DFT results

ωB97X-D3(BJ) gives the oxidative addition reaction RuCl2(CO)2 + CH3CH2I → Ru(C2H5)Cl2I(CO)2 in the gas phase a Hirshfeld charge on the Ru in the first reactant of 0.47 e, a C-I distance (reacting bond in the second reactant) of 2.13 Å, a C-I Mayer bond order (reacting bond in the second reactant) of 1.03 and a Hirshfeld charge on the C at the reaction site in the second reactant of -0.08 e.